compound, space group, system, functional, result
Al4Sb3As, P-43m, substitutional Co on the Al site, "the study of a defect (r²SCAN+rVV10, against HSE06's band edges)", ΔH_f of the defect at E_F = E_VBM + E_g/2 in its most favorable growth limit 1.84 eV
MgHgTe2, R3m, substitutional Cs on the Mg site, "the study of a defect (r²SCAN+rVV10, against HSE06's band edges, with one trapped carrier's self-interaction removed)", "ΔH_f of the defect at E_F = E_VBM + E_g/2 in its most favorable growth limit 2.06 eV; E_form (lowest-energy defect site, midgap E_F, growth conditions favouring the defect) 2.06 eV"
wolframite-type GaTaO4, P2/c, Sc at an interstitial site, "the study of a defect (r²SCAN, against HSE06's band edges)", ΔH_f of the defect at E_F = E_VBM + E_g/2 in its most favorable growth limit 1.37 eV; interstitial E_f at E_F = E_g/2 (elemental chemical potential) -3.40 eV
BiS2, C2/m, Ge on S's site, "the study of a defect (r²SCAN+rVV10, against HSE06's band edges)", ΔH_f of the defect at E_F = E_VBM + E_g/2 in its most favorable growth limit 2.48 eV
diamond-cubic Ge, -, Ni at an interstitial site, "the study of a defect (r²SCAN, against HSE06's band edges)", ΔH_f of the defect at E_F = E_VBM + E_g/2 in its most favorable growth limit 2.02 eV; interstitial E_f at E_F = E_g/2 (elemental chemical potential) 1.50 eV
Al7BN8, Cm, O at an interstitial site, "the study of a defect (r²SCAN, against HSE06's band edges)", ΔH_f of the defect at E_F = E_VBM + E_g/2 in its most favorable growth limit 2.48 eV; interstitial E_f at E_F = E_g/2 (elemental chemical potential) -1.55 eV
Cu2CdGeTe2Se2, C2, Cd interstitial, "the study of a defect (r²SCAN+rVV10, against HSE06's band edges)", ΔH_f of the defect at E_F = E_VBM + E_g/2 in its most favorable growth limit 2.25 eV; interstitial E_f at E_F = E_g/2 (elemental chemical potential) 1.30 eV
Zn2Ge3O8, P4332, substitutional Ga on the Ge site, "the study of a defect (r²SCAN, against HSE06's band edges, with one trapped carrier's self-interaction removed)", ΔH_f of the defect at E_F = E_VBM + E_g/2 in its most favorable growth limit 1.17 eV
Cu2Al2TeS3, C2, interstitial Cl, "the study of a defect (r²SCAN, against HSE06's band edges)", ΔH_f of the defect at E_F = E_VBM + E_g/2 in its most favorable growth limit 2.71 eV; interstitial E_f at E_F = E_g/2 (elemental chemical potential) 0.84 eV
BaTm2O4, Cmcm, Fe on Tm's site, "the study of a defect (r²SCAN, against HSE06's band edges)", "ΔH_f of the defect at E_F = E_VBM + E_g/2 in its most favorable growth limit 1.02 eV; E_form (lowest-energy defect site, midgap E_F, growth conditions favouring the defect) 1.02 eV"
zinc-blende GaAs, -, Cu at an interstitial site, "the study of a defect (r²SCAN, against HSE06's band edges)", "ΔH_f of the defect at E_F = E_VBM + E_g/2 in its most favorable growth limit 1.68 eV; formation energy of interstitial Cu at mid-gap, referenced to elemental Cu 1.68 eV"
CaAl2O4, P21/c, Cd on Al's site, "the study of a defect (r²SCAN, against HSE06's band edges, with one trapped carrier's self-interaction removed)", ΔH_f of the defect at E_F = E_VBM + E_g/2 in its most favorable growth limit 1.56 eV
wolframite-type MgMoO4, P2/c, interstitial Cu, "the study of a defect (r²SCAN, against HSE06's band edges, with one trapped carrier's self-interaction removed)", ΔH_f of the defect at E_F = E_VBM + E_g/2 in its most favorable growth limit 0.45 eV; interstitial E_f at E_F = E_g/2 (elemental chemical potential) 0.45 eV
Ba3SiS5, Pnma, C on S's site, "the study of a defect (r²SCAN+rVV10, against HSE06's band edges)", ΔH_f of the defect at E_F = E_VBM + E_g/2 in its most favorable growth limit 3.92 eV
La4Ga6O15, Ima2, Cl at an interstitial site, "the study of a defect (r²SCAN, against HSE06's band edges, with one trapped carrier's self-interaction removed)", ΔH_f of the defect at E_F = E_VBM + E_g/2 in its most favorable growth limit 1.48 eV; interstitial E_f at E_F = E_g/2 (elemental chemical potential) 0.00 eV
HgCdSeS, R3m, Mg at an interstitial site, "the study of a defect (r²SCAN, against HSE06's band edges)", ΔH_f of the defect at E_F = E_VBM + E_g/2 in its most favorable growth limit 0.51 eV; interstitial E_f at E_F = E_g/2 (elemental chemical potential) -2.23 eV